First-principles data

| formula | symmetry | case | method | remark | result |
|---|---|---|---|---|---|
| NbO2 | P-1 | (100) surface, 8.3 Å film | DFT (PBEsol) | - | γ_surf 0.9 J m-2 |
| ScBiS2 | C2/c | (010) surface, 9.1 Å film | DFT (PBEsol) | - | γ_surf 0.7 J m-2 |
| TaNb4Mo5 | P4/mmm | (110) surface, 9.0 Å film | HSE06 hybrid DFT | - | calculated energy gap 0.0 eV |
| Sc8BiSbSe6 | Cmmm | - | r2SCAN meta-GGA | - | ΔE_f -1.6 eV/atom |
| TaWCr4 | F-43m | neutral vacant Ta site, relative to the pure elements, supercell of 24 atoms | r2SCAN meta-GGA | - | ΔE_f 4.0 eV |
| Zn3MoN4 | Pmn21 | - | DFT-LDA | - | calculated largest gap near E_F 2.149 eV; calculated electronic gap between occupied and empty levels 2.149 eV |
| trivanadium tetrasulfide (V3S4) | C2/m | - | DFT-LDA | - | mean density of states in a window of roughly ±0.4 eV centred on E_F 0.639 states/eV per atom; spin polarization near the Fermi level 14.58 %; highest spin moment of any atom 1.501 μ_B |
| (11-20) GaAl3P2As2 surface | P3m1 | 3.9 Å thick film | HISS | - | electron affinity 3.5 eV |
| Ta3Mo | - | (001) film, thickness ≈ 11 Å, indexed as {332} in the underlying cubic cell, W substituted for the outermost Ta | DFT (PBEsol) | - | mean nearest-neighbour distance 2.641 angstrom; thickness t measured between outermost atomic centres 9.579 angstrom; nearest-neighbour distance from a substitution site to the rest of the slab 2.479 angstrom |
| Zr3GeO8 | I-42m | Ti atom occupying a Zr lattice site (4-fold site), substituted fraction x = 1/6 | r2SCAN meta-GGA | - | lattice parameter along the a axis 4.975 angstrom; unit-cell edge length c 10.51 angstrom; average of the 4 shortest interatomic distances from the doping site 1.881 angstrom; ΔV/V (per-atom volumes) -1.591 % |
| W2OsTe4 | P-1 | - | r2SCAN meta-GGA | - | ΔE_f -0.1 eV/atom |
| Cd4ZnS4Se | R3m | - | r2SCAN meta-GGA | - | CBM effective mass 0.15 m_0 |
| Sc2SiS | - | (11-20) film, parent-cubic {110} orientation, with a thickness of about 7 Å | r2SCAN meta-GGA | - | electron work function 4.0 eV |
| BeCd2O3 | Cmc21 | Hg atom occupying a Cd lattice site, substituted fraction x = 1/16 | r2SCAN+SOC | doubtful: it includes the strain energy of another functional's geometry | substitutional energy 1.9 eV |
| Ba2AgIn2 | C2/m | Tl atom occupying an In lattice site (3-fold site), substituted fraction x = 1/12 | rev-vdW-DF2 | doubtful: it includes the strain energy of another functional's geometry | substitutional energy 0.1 eV |
| KZnP | - | (11-20) film, approximately 10 Å thick, indexed in the ordered unit cell, with Na on the outermost K sites | HISS | - | ionization potential (IP) 4.4 eV |
| (001) SrPdIn surface | Pnma | 16.9 Å thick film | HSE06 hybrid DFT | doubtful: it includes the strain energy of another functional's geometry | γ_surf 0.8 J m-2 |
| Ag6InSb | P-6m2 | Mg atom occupying an Ag lattice site (site 1 of 2), substituted fraction x = 1/18 | SOGGA | doubtful | substitutional energy -0.4 eV |
| (010) GdSeO3Cl surface | Pnma | 7.0 Å thick film | r2SCAN meta-GGA | - | ionization potential (IP) 7.4 eV |
| InSbSe | Cm | sheet, 1L nanosheet | PBEsol+D3(BJ) | doubtful | electron affinity 3.8 eV |
| Cs2VCl4Br2 | I4/mmm | - | DFT (PBEsol) | - | ΔE_f -1.6 eV/atom |
| W3Pt | Pm-3n | - | DFT (PBEsol) | - | mean density of states in a window of roughly ±0.4 eV centred on E_F 0.876 states/eV per atom |
| Ga2Mg3Bi3 | Fmmm | - | HSE06 hybrid DFT | doubtful: it includes the strain energy of another functional's geometry | ΔE_f 0.0 eV/atom |
| (001) Ti2IrGe2 surface | C2/m | 8.4 Å thick film | r2SCAN+SOC | - | mean density of states in a window of roughly ±0.2 eV centred on E_F 0.534 states/eV per atom |
| (110) RuRhPt2Al4 surface | P4mm | 10.9 Å thick film | r2SCAN meta-GGA | - | γ_surf 1.6 J m-2 |
| Ag2GaAlO4 | I-4 | neutral interstitial H, relative to the pure elements, supercell of 32 atoms | DFT (PBEsol) | - | ΔE_f 0.2 eV |
| Sn7Ge5Si4 | P1 | neutral vacant Si site (next to 1 Si and 3 Sn), calculated in a cell of 32 atoms | DFT (PBEsol) | - | calculated electronic gap between occupied and empty levels 0.000 eV |
| Hf2TiCrN4 | I-4m2 | (100) surface, 6.6 Å film | HSE06 hybrid DFT | - | calculated energy gap 0.0 eV |
| (010) CaBi2O4 surface | Fdd2 | 8.9 Å thick film | HISS+SOC | - | ionization potential (IP) 5.9 eV |
| TaVW4 | P4/mmm | - | DFT (PBEsol) | - | mean density of states in a window of roughly ±0.2 eV centred on E_F 0.403 states/eV per atom; shear modulus (VRH average) 126.7 GPa; Young's modulus (Voigt–Reuss–Hill average) 330.6 GPa; C11 488.7 GPa; C12 175.8 GPa; C13 184.4 GPa |
| Hf5CuZn4 | P4/mmm | - | MACE-MPA-0 (machine-learned potential) | without LO-TO splitting | highest-frequency Γ mode without LO–TO splitting 157 1/cm |
| Ni3InSnSe2 | R-3m | neutral Se interstitial, 28-atom cell, from the pure elements | r2SCAN-L | doubtful: it includes the strain energy of another functional's geometry | ΔE_f 2.9 eV |